Simulation summary

The (100) surface of SrLa7 (Immm) (9.2 Å film) was studied in HISS, where its WF equals 2.8 eV.